| Crystal | Case | Theory | Remark | Result |
|---|---|---|---|---|
| vapor-phase ligand metathesis of RuF5 with SiH2Cl2 giving RuHF4 and SiHCl2F | - | transition-state theory with Eckart tunneling on PBE0-D3(BJ)//ωB97X-D3(BJ) | not checked against measurements; overstated, as the saddle lies below the reactants | log10 rate constant (cm3 molecule-1 s-1, 100 °C, high-P limit) -9.6; log10 rate constant (cm3 molecule-1 s-1, 200 °C, high-P limit) -10.0; log10 rate constant (cm3 molecule-1 s-1, 300 °C, high-P limit) -10.7; log10 rate constant (cm3 molecule-1 s-1, 400 °C, high-P limit) -11.3 |
| gas-phase reaction Hf(CH3O)(MeCp)2(CH3) + SiH3OH → Hf(OSiH3)(CH3O)(MeCp)(CH3) + MeCpH | second reactant: a molecular model of a lone silanol, in its smallest model; surface modeled: silica; MeCpH: 1-methylcyclopentadiene | transition-state theory with Eckart tunneling on PBE0-D3(BJ)//ωB97X-D3(BJ) | not checked against measurements | log10 rate constant (cm3 molecule-1 s-1, 100 °C, high-P limit) -21.5; log10 rate constant (cm3 molecule-1 s-1, 200 °C, high-P limit) -20.3; log10 rate constant (cm3 molecule-1 s-1, 300 °C, high-P limit) -19.5; log10 rate constant (cm3 molecule-1 s-1, 400 °C, high-P limit) -18.9 |
| gas-phase silylation WH2Cp2 + SiH4 → WH2(SiH3)Cp + CpH | - | transition-state theory with Eckart tunneling on PBE0-D3(BJ)//ωB97X-D3(BJ) | not checked against measurements; in ωB97M-V at 300 °C it's limited by the products' separation, so only an upper bound; a ground state's spin is unsure; needs a change of spin, so may be far slower; strong spin-orbit coupling is left out | log10 k (k in cm³ molecule⁻¹ s⁻¹, 100 °C, singlet path, high-pressure limit) -46.8; log10 k (k in cm³ molecule⁻¹ s⁻¹, 200 °C, singlet path, high-pressure limit) -38.0; log10 k (k in cm³ molecule⁻¹ s⁻¹, 300 °C, singlet path, high-pressure limit) -32.2; log10 k (k in cm³ molecule⁻¹ s⁻¹, 400 °C, singlet path, high-pressure limit) -28.1 |
| gas-phase reaction MoOF4 + Si(NH2)(OSiH3)3 → Mo(OSi(OSiH3)3)(NH2)F4 | second reactant: a molecular model of an amino group on oxide; surface modeled: silicon oxynitride | transition-state theory with Eckart tunneling on PBE0-D3(BJ)//ωB97X-D3(BJ) | not checked against measurements | log10 rate constant (cm3 molecule-1 s-1, 100 °C, high-P limit) -28.9; log10 rate constant (cm3 molecule-1 s-1, 200 °C, high-P limit) -26.3; log10 rate constant (cm3 molecule-1 s-1, 300 °C, high-P limit) -24.6; log10 rate constant (cm3 molecule-1 s-1, 400 °C, high-P limit) -23.3 |
| the gas-phase abstraction SiH3N(CH3)2 + OH → SiH2N(CH3)2 + H2O | - | transition-state theory with Eckart tunneling on r2SCAN-D4//ωB97X-D3(BJ) | overstated, as the saddle lies below the reactants | log10 rate constant (cm3 molecule-1 s-1, 100 °C, high-P limit) -9.8; log10 rate constant (cm3 molecule-1 s-1, 200 °C, high-P limit) -10.3; log10 rate constant (cm3 molecule-1 s-1, 300 °C, high-P limit) -10.6; log10 rate constant (cm3 molecule-1 s-1, 400 °C, high-P limit) -10.9 |
| silylation channel of the gas-phase InCl3 + SiH4 reaction leading to In(SiH3)Cl2 + HCl | - | transition-state theory with Eckart tunneling on CCSD(T)//ωB97X-D3(BJ) | not checked against measurements; its basis overbinds saddles with such heavy atoms, so the barrier is probably too low | log10 rate constant (cm3 molecule-1 s-1, 100 °C, high-P limit) -31.8; log10 rate constant (cm3 molecule-1 s-1, 200 °C, high-P limit) -27.8; log10 rate constant (cm3 molecule-1 s-1, 300 °C, high-P limit) -25.1; log10 rate constant (cm3 molecule-1 s-1, 400 °C, high-P limit) -23.1 |
| oxidative addition reaction RhCl(PF3) + CH4 → RhH(CH3)Cl(PF3) in the gas phase | - | transition-state theory with Eckart tunneling on PBE0-D3(BJ)//ωB97X-D3(BJ) | the same calculation in ωB97M-V missed its lab check on rates; needs a change of spin, so may be far slower; may be far slower at low pressure | log10 k (k in cm³ molecule⁻¹ s⁻¹, 100 °C, singlet path, high-pressure limit) -13.6; log10 k (k in cm³ molecule⁻¹ s⁻¹, 200 °C, singlet path, high-pressure limit) -13.5; log10 k (k in cm³ molecule⁻¹ s⁻¹, 300 °C, singlet path, high-pressure limit) -13.3; log10 k (k in cm³ molecule⁻¹ s⁻¹, 400 °C, singlet path, high-pressure limit) -13.2 |
| gas-phase reaction Hf(CH3O)(MeCp)2(CH3) + cyclo[CH2SiH2CH2SiH2] → Hf(CH2SiH2CH2SiH2CH3)(CH3O)(MeCp)2 | second reactant: a molecular model of a carbosilane ring of two Si; surface modeled: a low-k organosilicate | transition-state theory with Eckart tunneling on PBE0-D3(BJ)//ωB97X-D3(BJ) | not checked against measurements; another of the model's groups binds in the highest saddle, which may lie too low | log10 rate constant (cm3 molecule-1 s-1, 100 °C, high-P limit) -41.5; log10 rate constant (cm3 molecule-1 s-1, 200 °C, high-P limit) -36.4; log10 rate constant (cm3 molecule-1 s-1, 300 °C, high-P limit) -33.0; log10 rate constant (cm3 molecule-1 s-1, 400 °C, high-P limit) -30.6 |
| gas-phase protolysis Rh(cod)Cp + CH3OH → Rh(CH3O)(cod) + CpH | cod: 1,5-cyclooctadiene | transition-state theory with Eckart tunneling on PW6B95-D3(BJ)//ωB97X-D3(BJ) | the same calculation in ωB97M-V missed its lab check on rates | log10 rate constant (cm3 molecule-1 s-1, 100 °C, high-P limit) -31.7; log10 rate constant (cm3 molecule-1 s-1, 200 °C, high-P limit) -28.0; log10 rate constant (cm3 molecule-1 s-1, 300 °C, high-P limit) -25.6; log10 rate constant (cm3 molecule-1 s-1, 400 °C, high-P limit) -24.0 |
| the gas-phase reaction HfCl4 + B(OH)(OSiH3)2 → Hf(OB(OSiH3)2)Cl3 + HCl | second reactant: a molecular model of boron's hydroxyl; surface modeled: silica | transition-state theory with Eckart tunneling on PW6B95-D3(BJ)//ωB97X-D3(BJ) | not checked against measurements; another of the model's groups binds in the highest saddle, which may lie too low | log10 rate constant (cm3 molecule-1 s-1, 100 °C, high-P limit) -16.0; log10 rate constant (cm3 molecule-1 s-1, 200 °C, high-P limit) -15.9; log10 rate constant (cm3 molecule-1 s-1, 300 °C, high-P limit) -15.8; log10 rate constant (cm3 molecule-1 s-1, 400 °C, high-P limit) -15.7 |
| vapor-phase ligand metathesis of SiF4 with Al(CH3)2Cl giving SiClF3 and Al(CH3)2F | - | transition-state theory with Eckart tunneling on CCSD(T)//ωB97X-D3(BJ) | not checked against measurements | log10 rate constant (cm3 molecule-1 s-1, 100 °C, high-P limit) -19.7; log10 rate constant (cm3 molecule-1 s-1, 200 °C, high-P limit) -18.6; log10 rate constant (cm3 molecule-1 s-1, 300 °C, high-P limit) -17.9; log10 rate constant (cm3 molecule-1 s-1, 400 °C, high-P limit) -17.4 |
| gas-phase protolysis CoCp(CO)2 + HI → CoI(CO)2 + CpH | - | transition-state theory with Eckart tunneling on r2SCAN-D4//ωB97X-D3(BJ) | the same calculation in ωB97M-V missed its lab check on rates; needs a change of spin, so may be far slower | log10 of the high-pressure-limit rate constant (cm³ molecule⁻¹ s⁻¹) for the triplet pathway at 100 °C -25.1; log10 of the high-pressure-limit rate constant (cm³ molecule⁻¹ s⁻¹) for the triplet pathway at 200 °C -22.4; log10 of the high-pressure-limit rate constant (cm³ molecule⁻¹ s⁻¹) for the triplet pathway at 300 °C -20.6; log10 of the high-pressure-limit rate constant (cm³ molecule⁻¹ s⁻¹) for the triplet pathway at 400 °C -19.3 |
| abstraction reaction InF3 + CH3 → InF2 + CH3F in the gas phase | - | transition-state theory with Eckart tunneling on PW6B95-D3(BJ)//ωB97X-D3(BJ) | - | log10 rate constant (cm3 molecule-1 s-1, 100 °C, high-P limit) -17.2; log10 rate constant (cm3 molecule-1 s-1, 200 °C, high-P limit) -16.0; log10 rate constant (cm3 molecule-1 s-1, 300 °C, high-P limit) -15.3; log10 rate constant (cm3 molecule-1 s-1, 400 °C, high-P limit) -14.7 |
| gas-phase abstraction Cu(iPr-amd) + CH3 → Cu(CH3CH(CH2)NC(CH3)NCH(CH3)CH3) + CH4 | iPr-amd: N,N'-diisopropylacetamidinate | transition-state theory with Eckart tunneling on PW6B95-D3(BJ)//ωB97X-D3(BJ) | not checked against measurements; the pair may be trapped as a complex | log10 rate constant (cm3 molecule-1 s-1, 100 °C, high-P limit) -17.1; log10 rate constant (cm3 molecule-1 s-1, 200 °C, high-P limit) -16.6; log10 rate constant (cm3 molecule-1 s-1, 300 °C, high-P limit) -16.2; log10 rate constant (cm3 molecule-1 s-1, 400 °C, high-P limit) -15.9 |
| the gas-phase ligand exchange TaF5 + SiH(CH3)3 → TaHF4 + SiF(CH3)3 | - | transition-state theory with Eckart tunneling on ωB97M-V//ωB97X-D3(BJ) | not checked against measurements | log10 rate constant (cm3 molecule-1 s-1, 100 °C, high-P limit) -20.8; log10 rate constant (cm3 molecule-1 s-1, 200 °C, high-P limit) -19.5; log10 rate constant (cm3 molecule-1 s-1, 300 °C, high-P limit) -18.6; log10 rate constant (cm3 molecule-1 s-1, 400 °C, high-P limit) -18.0 |
| the gas-phase protolysis NbBr5 + HI → NbBr4I + HBr | - | transition-state theory with Eckart tunneling on PBE0-D3(BJ)//ωB97X-D3(BJ) | the same calculation in ωB97M-V missed its lab check on rates | log10 rate constant (cm3 molecule-1 s-1, 100 °C, high-P limit) -15.1; log10 rate constant (cm3 molecule-1 s-1, 200 °C, high-P limit) -14.8; log10 rate constant (cm3 molecule-1 s-1, 300 °C, high-P limit) -14.5; log10 rate constant (cm3 molecule-1 s-1, 400 °C, high-P limit) -14.3 |
| the gas-phase protolysis Rh(CH2CHCH2)(CO)2 + HCl → RhCl(CO)2 + CH3CHCH2 | - | transition-state theory with Eckart tunneling on CCSD(T)//ωB97X-D3(BJ) | the same calculation in ωB97M-V missed its lab check on rates; a lower saddle may exist; its basis overbinds saddles with such heavy atoms, so the barrier is probably too low | log10 rate constant (cm3 molecule-1 s-1, 100 °C, high-P limit) -23.3; log10 rate constant (cm3 molecule-1 s-1, 200 °C, high-P limit) -21.3; log10 rate constant (cm3 molecule-1 s-1, 300 °C, high-P limit) -19.9; log10 rate constant (cm3 molecule-1 s-1, 400 °C, high-P limit) -18.9 |
| vapor-phase ligand metathesis of MoF6 with SiH2Cl2 giving MoHF5 and SiHCl2F | - | transition-state theory with Eckart tunneling on PW6B95-D3(BJ)//ωB97X-D3(BJ) | not checked against measurements | log10 rate constant (cm3 molecule-1 s-1, 100 °C, high-P limit) -25.5; log10 rate constant (cm3 molecule-1 s-1, 200 °C, high-P limit) -23.3; log10 rate constant (cm3 molecule-1 s-1, 300 °C, high-P limit) -21.8; log10 rate constant (cm3 molecule-1 s-1, 400 °C, high-P limit) -20.7 |
| SiCl4 + N2H4 → SiCl3NHNH2 + HCl (gas-phase protonolysis) | - | transition-state theory with Eckart tunneling on ωB97M-V//ωB97X-D3(BJ) | this method missed its lab check on rates | log10 rate constant (cm3 molecule-1 s-1, 100 °C, high-P limit) -22.2; log10 rate constant (cm3 molecule-1 s-1, 200 °C, high-P limit) -20.4; log10 rate constant (cm3 molecule-1 s-1, 300 °C, high-P limit) -19.3; log10 rate constant (cm3 molecule-1 s-1, 400 °C, high-P limit) -18.5 |
| Zn(CH3)2 + CH3OH → Zn(CH3O)(CH3) + CH4 (gas-phase protonolysis) | - | transition-state theory with Eckart tunneling on PBE0-D3(BJ)//ωB97X-D3(BJ) | the same calculation in ωB97M-V missed its lab check on rates | log10 rate constant (cm3 molecule-1 s-1, 100 °C, high-P limit) -21.0; log10 rate constant (cm3 molecule-1 s-1, 200 °C, high-P limit) -19.4; log10 rate constant (cm3 molecule-1 s-1, 300 °C, high-P limit) -18.3; log10 rate constant (cm3 molecule-1 s-1, 400 °C, high-P limit) -17.5 |
| the gas-phase reaction CoCp(CO) + Si(NH2)(OSiH3)3 → CoH(NHSi(OSiH3)3)Cp(CO) | second reactant: a molecular model of an amino group on oxide; surface modeled: silicon oxynitride | transition-state theory with Eckart tunneling on PW6B95-D3(BJ)//ωB97X-D3(BJ) | not checked against measurements; needs a change of spin, so may be far slower | log10 k (k in cm³ molecule⁻¹ s⁻¹, 100 °C, singlet path, high-pressure limit) -29.3; log10 k (k in cm³ molecule⁻¹ s⁻¹, 200 °C, singlet path, high-pressure limit) -27.0; log10 k (k in cm³ molecule⁻¹ s⁻¹, 300 °C, singlet path, high-pressure limit) -25.4; log10 k (k in cm³ molecule⁻¹ s⁻¹, 400 °C, singlet path, high-pressure limit) -24.3 |
| the gas-phase reaction CH3C(O)OH + Si(OCH3)(OSiH3)3 → CH3OH + Si(OSiH3)3(OC(O)(CH3)) | second reactant: a molecular model of a methoxy group; surface modeled: silica | transition-state theory with Eckart tunneling on PW6B95-D3(BJ)//ωB97X-D3(BJ) | not checked against measurements | log10 rate constant (cm3 molecule-1 s-1, 100 °C, high-P limit) -21.5; log10 rate constant (cm3 molecule-1 s-1, 200 °C, high-P limit) -20.6; log10 rate constant (cm3 molecule-1 s-1, 300 °C, high-P limit) -20.0; log10 rate constant (cm3 molecule-1 s-1, 400 °C, high-P limit) -19.5 |
| oxidative addition reaction CuCl + CH4 → CuH(CH3)Cl in the gas phase | - | transition-state theory with Eckart tunneling on PW6B95-D3(BJ)//ωB97X-D3(BJ) | the same calculation in ωB97M-V missed its lab check on rates; needs a change of spin, so may be far slower; may be far slower at low pressure; a path in another spin may be far faster | log10 of the high-pressure-limit rate constant (cm³ molecule⁻¹ s⁻¹) for the triplet pathway at 100 °C -57.6; log10 of the high-pressure-limit rate constant (cm³ molecule⁻¹ s⁻¹) for the triplet pathway at 200 °C -47.6; log10 of the high-pressure-limit rate constant (cm³ molecule⁻¹ s⁻¹) for the triplet pathway at 300 °C -41.1; log10 of the high-pressure-limit rate constant (cm³ molecule⁻¹ s⁻¹) for the triplet pathway at 400 °C -36.4 |
| vapor-phase ligand metathesis of MoO2Br2 with Al(C2H5)3 giving MoO2(C2H5)Br and Al(C2H5)2Br | - | transition-state theory with Eckart tunneling on PBE0-D3(BJ)//ωB97X-D3(BJ) | not checked against measurements; overstated, as the saddle lies below the reactants | log10 rate constant (cm3 molecule-1 s-1, 100 °C, high-P limit) -10.8; log10 rate constant (cm3 molecule-1 s-1, 200 °C, high-P limit) -12.0; log10 rate constant (cm3 molecule-1 s-1, 300 °C, high-P limit) -12.7; log10 rate constant (cm3 molecule-1 s-1, 400 °C, high-P limit) -13.2 |